{"compound": "K2Li2TiTe4", "space_group": "C222", "method": "PBEsol", "lowest optical phonon frequency at Γ (imaginary shown as negative) [1/cm]": 24.10}
{"compound": "GeP", "space_group": "No. 160", "method": "LDA", "remark": "doubtful: it includes the strain energy of another functional's geometry", "formation energy [eV per atom]": 0.02, "measured": "GeP (C2/m): formation enthalpy -21 kJ/mol (298.15 K)"}
{"compound": "ScHBrI", "space_group": "No. 186", "method": "HSE06+D3", "calculated band gap [eV]": 3.20}
{"compound": "ZnAsSe2S", "space_group": "No. 2", "method": "MACE-MPA-0+D3(BJ) (machine-learned potential)", "lowest optical phonon frequency at Γ (imaginary shown as negative) [1/cm]": 49.65}